Calculated properties

| compound | space group | functional | ΔH_mix relative to Y4Sb2S3 (P-6m2) and Y4Bi2S3 (P-6m2) [meV/atom] |
|---|---|---|---|
| Y4BiSbS3 | P-6m2 | DFT (PBEsol) | 0.918 |